Calculated properties

According to HSE06 on r2SCAN geometries, the silicon vacancy at the Frank partial dislocation bounding an extrinsic stacking fault in silicon (space group Fd-3m) (Burgers vector 1/3⟨111⟩, line along ⟨110⟩, fault plane (111), core structure: 5/7 ring, with every atom fourfold, one defect per 15.4 Å of line) (remark: the same calculation in r2SCAN missed its lab check) has a defect–dislocation binding energy for q = 0, positive for attraction of 2.70 eV and a defect–dislocation binding energy for q = +1, positive for attraction of 2.94 eV.
According to RPBE on PBEsol geometries, Al on W's site at the 1/2⟨111⟩ screw dislocation in W (space group Im-3m) (Burgers vector 1/2⟨111⟩, line along ⟨111⟩, one defect per 8.2 Å of line) (remark: the same calculation in r2SCAN missed its lab check) has an Eb to the dislocation, positive if attractive of 0.49 eV.
According to HSE06 on r2SCAN geometries, Li interstitial at a threading edge dislocation in gallium nitride (space group P63mc) (Burgers vector 1/3⟨11-20⟩, line along [0001], glide plane (1-100), core structure: 5/7 ring, one defect per 10.4 Å of line) (remark: the same calculation in r2SCAN missed its lab check in Si) has a defect–dislocation binding energy for q = +1, positive for attraction of 1.79 eV.
At the r2SCAN level, N on C's site at the Si core of the basal 90° Shockley partial in SiC (space group P63mc) (4H polytype, Burgers vector 1/3⟨1-100⟩, line along ⟨11-20⟩, glide plane (0001), core structure: glide set, with the double-period reconstruction, one defect per 12.3 Å of line) (remark: this method missed its lab check in Si) shows a defect–dislocation binding energy for q = +1, positive for attraction of 0.36 eV.